interstitial H near the interface of amorphous La2O3 on amorphous SiO2 (3.5 Å into the amorphous SiO2 from interface 2, bonded to 1 O at charge +1, bonded to 1 Si at charge -1) was studied in HSE06 (remark: one site in one model; a metastable level; not converged with the cell's size; its depth differs with its charge; this method missed its lab check), where its transition level above valence band of amorphous La2O3 (0/-1) equals 1.00 eV, its transition level below conduction band of amorphous La2O3 (0/-1) equals 3.72 eV, its transition level above valence band of amorphous SiO2 (0/-1) equals 3.20 eV and its transition level below conduction band of amorphous SiO2 (0/-1) equals 4.27 eV.